Calculated properties

compound & space group & case & theory & result \\
\hline
GdNiIn2 & Cmcm, orthorhombic & 155Gd Mössbauer spectrum & r²SCAN & isomer shift δ at the Gd site referred to a source embedded in SmPd3 0.45 mm/s; electric quadrupole interaction parameter eQV_zz for gadolinium 4.28 mm/s; electric field gradient (EFG) Vzz at gadolinium nuclei 9.73 ×10²¹ V/m²; η of the EFG at Gd 0.82 \\
BeInCl3 & C2/m, monoclinic & - & HSE06 & calculated minimum direct band gap 3.88 eV; calculated energy gap including spin-orbit interaction 3.85 eV \\
ordered Hf0.75Ti0.25P & P3m1, trigonal & - & r²SCAN & Fermi-level DOS projected onto Hf 5d orbitals (per eV per Hf atom) 0.43; Fermi-level DOS projected onto Ti 3d orbitals (per eV per Ti atom) 0.79; Fermi-level DOS projected onto P 3p orbitals (per eV per P atom) 0.048 \\
SnV2O7 & Pa-3 & - & r²SCAN & average Bader charge of Sn 2.74 e; average Bader charge of V 2.34 e; average Bader charge of O -1.06 e \\
KLiIrBr6 & P-31c, trigonal & - & HSE06 & calculated VBM–CBM gap 1.01 eV \\
Nb6MoFe & I4/mmm & - & r²SCAN & formation energy from the elements 0.00 eV atom⁻¹ \\
Ge2S3 & Pnma, orthorhombic & - & r2SCAN with spin–orbit coupling & r2SCAN band gap with spin-orbit coupling 0.55 eV \\
RhSF & P2_1/c, monoclinic & - & r²SCAN & electron effective mass m* 1.40 m_0 \\
CsRb2I2Br & I4/mmm & - & r2SCAN+rVV10 & cell volume per atom 48.1 Å³/atom \\
LaUZn2Sb2O2 & P4mm, tetragonal & - & r²SCAN & 5d orbital population per La atom (occupied states) 1.4; occupied La 5d band centre relative to the VBM -5.05 eV; 4f orbital population per La atom (occupied states) 0.2; occupied La 4f band centre relative to the VBM -3.81 eV; 6d orbital population per U atom (occupied states) 1.6; occupied U 6d band centre relative to the VBM -5.06 eV \\
Ca2Ag2In & Immm, orthorhombic & - & r²SCAN & L* value 87; a* -1; yellowness (b*) 5; CIELAB chroma 5 \\
Ta3Ru & Cmcm, orthorhombic & - & r²SCAN & Fermi-level DOS including spin-orbit effects 0.45 per eV per atom; atomization energy per atom with SOC 7.44 eV atom⁻¹ \\
Cu2SbSe3 & C2/m & - & r2SCAN+rVV10 & 3d orbital population per Cu atom (occupied states) 9.7; Cu 3d-band center vs. EF (occupied states) -2.38 eV; 5s orbital population per Sb atom (occupied states) 1.9; Sb 5s-band center vs. EF (occupied states) -8.71 eV; 5p orbital population per Sb atom (occupied states) 2.5; 4p orbital population per Se atom (occupied states) 4.6 \\
Y3Zn9Al2 & Immm, orthorhombic & - & r²SCAN & DOS at the Fermi level 0.38 per eV per atom \\
magnesium metaniobate & P4_2/mnm, tetragonal & - & r2SCAN shifted to the HSE06 gap & static refractive index n(0) 2.25; ion-clamped dielectric constant 5.05; index of refraction at 589 nm 2.33; long-wavelength birefringence 0.095; birefringence at 589 nm 0.097; Abbe number 20 \\
ordered KBr0.2Cl0.8 & R-3m, rhombohedral & - & HSE06 & calculated minimum direct band gap 5.89 eV; calculated energy gap including spin-orbit interaction 5.73 eV; calculated smallest direct gap including spin–orbit coupling (SOC) 5.73 eV \\